ZrSnS$_{4}$ (P2/m) by PBE+D3(BJ) (remark: without LO-TO splitting) → highest-frequency Γ mode without LO–TO splitting 329 cm⁻¹